{"compound": "XeF2 adsorbed on Si(111)-(1×1)-Cl with monolayer Cl termination of the top Si atoms", "system": "coverage 0.87 per nm², reacted: split into Xe (unbound) and 2 × F (on Si), 2 Xe-F bonds opened", "method": "rev-vdW-DF2//r²SCAN+rVV10", "remark": "not checked against measurements; other products may be lower", "energy of reactive adsorption from the gas phase, negative for exothermic adsorption [eV]": -4.44}
{"compound": "SiMe3Cl adsorbed on fluorinated wurtzite ZnO(0001), with 5.6 bridging F per nm²", "system": "coverage 0.92 per nm², reacted: split into SiC3H9F (with F from the surface, unbound) and Cl (on Zn), 1 Si-Cl bond opened", "method": "RPBE-D3//r²SCAN+rVV10", "remark": "not checked against measurements; the slab has an unscreened polarization field; other products may be lower", "energy of reactive adsorption from the gas phase, negative for exothermic adsorption [eV]": -1.73}
{"compound": "Ta(NMe2)5 adsorbed on bare β-Si3N4(0001)", "system": "coverage 0.67 per nm², reacted: split into TaC8H23N4 (on N and Si), H (on N) and C2H6N (on Si), 1 Ta-N and 1 C-H bonds opened", "method": "rev-vdW-DF2//r²SCAN+rVV10", "remark": "not checked against measurements; the surface is metastable, as it has a lower form; other products may be lower", "energy of reactive adsorption from the gas phase, negative for exothermic adsorption [eV]": -5.10}
{"compound": "MoOCl4 adsorbed on bare CoSi2(111), ending in a Si-Co-Si trilayer", "system": "coverage 0.91 per nm², reacted: split into MoOCl2 (on Co and Si), Cl (on Si) and Cl (on Co and Si), 2 Mo-Cl bonds opened", "method": "r²SCAN+rVV10", "remark": "not checked against measurements; other products may be lower", "energy of reactive adsorption from the gas phase, negative for exothermic adsorption [eV]": -4.41}
{"compound": "O2 adsorbed on GaN(10-10), with one F on each top Ga and one H on each top N", "system": "coverage 1.01 per nm², reacted: split into NOH (with NH from the surface, unbound) and O (on Ga), 1 O-O bond opened", "method": "rev-vdW-DF2//r²SCAN+rVV10", "remark": "not checked against measurements; other products may be lower", "energy of reactive adsorption from the gas phase, negative for exothermic adsorption [eV]": -1.16}
{"compound": "hexafluorobutadiene adsorbed on bare θ-TaN(0001), ending in Ta", "system": "coverage 1.12 per nm², reacted: split into C4F3 (on Ta) and 3 × F (on Ta), 3 C-F bonds opened", "method": "vdW-DF2", "remark": "the same calculation in r2SCAN+rVV10 missed its lab check; the surface is metastable, as it has a lower form; other products may be lower", "energy of reactive adsorption from the gas phase, negative for exothermic adsorption [eV]": -12.23}
{"compound": "SiHCl3 on bare h-La2O3(0001)", "system": "coverage 0.83 per nm², reacted: split into SiHCl2 (on La and O) and Cl (on La), 1 Si-Cl bond opened", "method": "HSE06-D3//r²SCAN+rVV10", "remark": "not checked against measurements; other products may be lower", "energy of reactive adsorption from the gas phase, negative for exothermic adsorption [eV]": -2.96}
{"compound": "ZrCl4/GaAs(110)-(OH,H) with one OH on every top Ga and one H on every top As", "system": "coverage 0.74 per nm², reacted: split into ZrCl3 (on O) and Cl (on Ga), 1 Zr-Cl bond opened", "method": "r²SCAN+rVV10", "remark": "not checked against measurements; the surface is metastable, as it has a lower form; other products may be lower", "energy of reactive adsorption from the gas phase, negative for exothermic adsorption [eV]": -2.07}
{"compound": "CF2 on unpassivated TaC(100)", "system": "coverage 0.78 per nm², reacted: split into CF (on C and Ta) and F (on Ta), 1 C-F bond opened", "method": "rev-vdW-DF2", "remark": "the same calculation in r2SCAN+rVV10 missed its lab check; other products may be lower", "energy of reactive adsorption from the gas phase, negative for exothermic adsorption [eV]": -3.75}
{"compound": "acetylacetone (enol) adsorbed on fluorinated bixbyite Y2O3(111), with 9.3 F per nm²", "system": "coverage 0.52 per nm², reacted: split into C5H7O2 (on Y) and H (on O), 1 O-H bond opened", "method": "HSE06-D3//r²SCAN+rVV10", "remark": "not checked against measurements; one of several forms of this termination; other products may be lower", "energy of reactive adsorption from the gas phase, negative for exothermic adsorption [eV]": -1.63}
{"compound": "NF3 on free-standing monolayer MoS2 with 1/16 of the top-layer S atoms removed", "system": "coverage 0.72 per nm², reacted: split into NF2 (unbound) and F (on Mo), 1 F-N bond opened", "method": "rev-vdW-DF2//r²SCAN+rVV10", "remark": "not checked against measurements; other products may be lower", "energy of reactive adsorption from the gas phase, negative for exothermic adsorption [eV]": -1.62}
{"compound": "ZnEt2 adsorbed on bare rutile GeO2(110)", "system": "coverage 0.93 per nm², reacted: split into ZnC2H5 (on O) and C2H5 (on Ge), 1 Zn-C bond opened", "method": "r²SCAN+rVV10", "remark": "not checked against measurements; depends on the slab's thickness; other products may be lower", "energy of reactive adsorption from the gas phase, negative for exothermic adsorption [eV]": -2.88}